Calculated properties

Sn2Si3 in Cm, -1% biaxial strain in the (001) plane by DFT (PBEsol) -> maximum first-shell bond length around tin 2.793 Å, relative change in the (001) interplanar spacing 0.802 %
CoIr5Si2Ge in Pm, No. 6 by DFT (PBEsol) -> enthalpy of formation -0.29 eV atom⁻¹